Simulation summary

orthorhombic carbon dioxide (space group Pbcn), at 3 GPa
functional: LDA
hole effective mass (harmonic mean over directions): 2.072 m_0